Computed values

When ZrHf2S3Se3 [P3m1, #156] is calculated with r2SCAN+rVV10 (remark: doubtful: it includes the strain energy of another functional's geometry), the formation energy from the elements is -1.72 eV atom⁻¹.
When half-Heusler ScPdSb ((001) plane strained biaxially by +1.5%) is calculated with r2SCAN meta-GGA, the cell volume per atom is 21.6 A^3/atom.
We ran MS-B86bl on LiAg2SO4F [P-42m, #111] (remark: doubtful: the cell and its end members may not have kept one structure) and found that its excess enthalpy over a mechanical mixture of P-43m Ag3SO4F and P-43m Li3SO4F is 15.42 meV atom⁻¹.
When Rb2IBrF2 [Cmcm, #63] is calculated with AM05 (remark: doubtful: it includes the strain energy of another functional's geometry), the excess enthalpy over a mechanical mixture of I4/mmm RbBrF and I4/mmm RbIF is -12.63 meV atom⁻¹.
We ran r2SCAN meta-GGA on Ga2Te5 [I4/m] (+2.4% uniaxial strain along [001]) and found that its lowest ω_opt(Γ) (< 0 if imaginary) is 64.91 cm-1, its mean high-frequency relative permittivity is 12.03 and its polarization-averaged long-wavelength refractive index is 3.468.
We ran HSE06 hybrid DFT on CdSn2O5 [Cmcm, #63] and found that its crystal density is 6.376 g/cm³, its average nearest-neighbor distance ⟨dNN⟩ is 2.043 angstrom, its a is 3.917 angstrom, its lattice parameter b is 10.68 angstrom, its c-axis length is 10.70 angstrom and its average distance from the Cd site to its 6 nearest neighbors is 2.300 angstrom.
We ran PBEsol+D3(BJ) on Li5PSe [P4/mmm] and found that its CBM effective mass is 0.47 m₀.
We ran GGA-PBEsol on BaBi2S2O4 [C2, #5] and found that its transverse sound velocity vt of the polycrystalline aggregate is 1.951 km s⁻¹ and its θD from elastic constants is 239.2 K.
We ran PET-MAD-S 1.6 (machine-learned potential) on MgHg2WN4 [I-42m, #121] and found that its c44 is 34.54 GPa, its νH is 0.351, its longitudinal wave velocity of the polycrystalline aggregate is 4.110 km s⁻¹, its transverse sound velocity vt of the polycrystalline aggregate is 1.966 km s⁻¹ and its θD from elastic constants is 266.9 K.
When LuAlO3 (LuAP) [R-3c, #167] is calculated with GGA-PBEsol, the crystal density is 8.405 g/cm³, the average nearest-neighbor distance ⟨dNN⟩ is 1.944 angstrom, the a is 5.231 angstrom, the c-axis length is 12.50 angstrom and the average distance from the Lu site to its 12 nearest neighbors is 2.613 angstrom. When LuAlO3 (Pnma) is measured, the density is 8.4 g/cm³ (298 K, Ce-activated).
We ran PET-OMat-S (machine-learned potential) on ordered In0.25Ga0.25Al0.5N [R-3m, #166] ((0001) plane strained biaxially by +1%) and found that its cell volume per atom is 10.1 A^3/atom.
We ran r2SCAN meta-GGA on ordered Ga0.25Al0.75As0.25Sb0.75 [R3m, #160] and found that its a is 4.274 angstrom, its c-axis length is 41.90 angstrom, its crystal density is 4.441 g/cm³ and its average nearest-neighbor distance ⟨dNN⟩ is 2.587 angstrom.
We ran DFT-LDA on GeSeS [P2/m, #10] (cell parameters taken from SiSeS) (remark: without LO-TO splitting) and found that its highest Γ-point phonon frequency is 366 cm-1.
When HfPtNiSi2 [I-4m2] is calculated with GAM, the B0 is 213 GPa.
We ran GGA-PBEsol on Al6AsN5 [P31m, #157] and found that its total (electronic + ionic) dielectric constant is 11.5.
We ran GGA-PBEsol on ordered CaMg2Te2.5S0.5 [C2/m, #12] and found that its harmonic mean of the directional hole effective masses is 0.327 m₀, its polycrystalline shear modulus in the Voigt-Reuss-Hill approximation is 28.79 GPa, its Hill Young's modulus EH is 72.16 GPa, its highest Γ-point phonon frequency of the simulation cell is 286.8 cm-1, its excess enthalpy over a mechanical mixture of P-3m1 CaMg2S3 and P-3m1 CaMg2Te3 is 49.59 meV atom⁻¹ and its νH is 0.253.
We ran DFT-LDA on Ca3InAsO3 [P63/mmc, #194] and found that its cell volume per atom is 21.5 A^3/atom.
We ran r2SCAN+D3(BJ) on NbTe2Br2 [P-1] (+4.5% biaxial strain in the (001) plane, other dimensions held) and found that its lowest ω_opt(Γ) (< 0 if imaginary) is 45.74 cm-1.
When ordered In0.5Al0.5BSb2 [R3m, #160] is calculated with r2SCAN meta-GGA, the crystal density is 5.421 g/cm³, the average nearest-neighbor distance ⟨dNN⟩ is 2.430 angstrom, the a is 4.092 angstrom, the c-axis length is 41.22 angstrom and the average distance from the B site to its 4 nearest neighbors is 2.414 angstrom.
We ran DFT-LDA on PtPdCo2 [Cmmm, #65] and found that its mean density of states in a window of roughly ±0.4 eV centred on EF is 1.318 states/eV per atom, its spin polarization P close to the Fermi level is -61.64 % and its maximum local spin moment is 1.799 μ_B.
When AuAg [Pmma, #51] is calculated with HSE12, the mean density of states in a window of roughly ±0.4 eV centred on EF is 0.201 states/eV per atom.
We ran MS1 on V2CrS6 [P-31m, #162] (remark: doubtful: it includes the strain energy of another functional's geometry) and found that its formation energy from the elements is -0.79 eV atom⁻¹.
When InSiO3 [P-31m, #162] is calculated with HSE06 hybrid DFT, the formation energy from the elements is -1.99 eV atom⁻¹.
When SrSiF6 [Fm-3m] is calculated with optB88-vdW, the computed band gap is 7.03 eV.
We ran PET-MAD-S 1.6+D3(BJ) (machine-learned potential) on AsF3 [Pna21] (at 4.5 GPa) and found that its cell volume per atom is 12.8 A^3/atom.
When ZnLi3 [I4/mmm, #139] is calculated with DFT-LDA, the cell volume per atom is 15.1 A^3/atom.
When TaV2MoO6 [R3, #146] is calculated with vdW-DF-cx (remark: doubtful: it relaxed to a cell whose proportions differ from the given one's by over 8%), the formation energy from the elements is -2.41 eV atom⁻¹.
We ran GGA-PBEsol on CuGa2AsSeS [C2221, #20] and found that its B0 is 74 GPa.
We ran r2SCAN meta-GGA on SrHfO3 (strontium hafnate) [Cmcm, #63] and found that its crystal density is 7.739 g/cm³, its average nearest-neighbor distance ⟨dNN⟩ is 2.172 angstrom, its a is 3.206 angstrom, its lattice parameter b is 10.81 angstrom, its c-axis length is 7.777 angstrom and its average distance from the Hf site to its 6 nearest neighbors is 2.106 angstrom. In the lab, SrHfO3 (orthorhombic perovskite, Pnma) shows a density of 7.6 g/cm³.
When AgZn2AlSeS3 [Cm, #8] is calculated with r2SCAN meta-GGA, the highest Γ-point phonon frequency of the simulation cell is 439.2 cm-1 and the excess enthalpy over a mechanical mixture of I-42m AgZn2AlSe4 and I-42m AgZn2AlS4 is 4.361 meV atom⁻¹.
We ran r2SCAN meta-GGA on Nb3C [Cmcm, #63] (cell parameters taken from V3C) and found that its electrical resistivity at 300 K is 14.4 μΩ-cm.
We ran PET-OMAD-S+D3(BJ) (machine-learned potential) on ScAs3S6 [R3m, #160] and found that its polycrystalline shear modulus in the Voigt-Reuss-Hill approximation is 31.43 GPa, its Hill Young's modulus EH is 78.21 GPa, its c11 is 111.0 GPa, its c12 is 36.33 GPa, its c13 is 26.26 GPa and its c33 is 71.68 GPa.